Calculated properties

[HISS] indium interstitial near the heterointerface of an amorphous HfO2 film on amorphous InGaZn4O7, 2.7 Å into the amorphous HfO2 from interface 1, bonded to 5 O at charge +3, bonded to 2 Hf + 3 O at charge +1 (remark: one site in one model; a metastable level in HSE06; not converged with the cell's size; the same calculation in HSE06 missed its lab check): E(+2/+1) − EV, with EV of amorphous InGaZn4O7 = 3.21 eV